Computed values

According to r2SCAN meta-GGA, MoBe2C2 [P63/mmc] has a modulus of rigidity of 247 GPa and an E-modulus of 571 GPa.

At the r2SCAN+rVV10 level, Be$_4$ZnTe$_5$ [P2$_1$, No. 4] shows a ρ$_{calc}$ of 5.24 g cm⁻³, a formation energy ΔE$_{cp}$ relative to the most competing phases of 11 meV/atom and a cohesive energy (E$_{coh}$) of 3.44 eV per atom.

At the r2SCAN meta-GGA level, YCuO3 [P63cm] shows a ρ$_{calc}$ of 5.46 g cm⁻³, a cohesive energy (E$_{coh}$) of 5.54 eV per atom and an electronic DOS g(E$_F$) of 0.147 per eV per atom.

At the r2SCAN+U level, Cu$_2$YO$_4$ [C2/c, No. 15] shows a ρ$_{calc}$ of 6.11 g cm⁻³ and a formation energy ΔE$_{cp}$ relative to the most competing phases of -43 meV/atom.

At the r2SCAN+U level, Li$_9$Fe$_6$VP$_8$O$_{32}$ [Pm, No. 6] shows a ρ$_{calc}$ of 3.49 g cm⁻³ and a formation energy ΔE$_{cp}$ relative to the most competing phases of 4 meV/atom.

At the r2SCAN+rVV10 level, GaS2 [C222] shows a ΔE$_f$ of -0.6 eV per atom.

At the r2SCAN meta-GGA level, Al$_2$ZnS$_4$ [Cc, No. 9] shows a ρ$_{calc}$ of 2.30 g cm⁻³ and a cohesive energy (E$_{coh}$) of 3.98 eV per atom. As measured, Al2ZnS4 (β', P63mc) has a density of 2.63 g/cm³ (298 K).

According to r2SCAN meta-GGA, WNa$_4$O$_5$ [P-1, No. 2] has a ρ$_{calc}$ of 4.98 g cm⁻³, a formation energy ΔE$_{cp}$ relative to the most competing phases of -131 meV/atom and a cohesive energy (E$_{coh}$) of 4.82 eV per atom.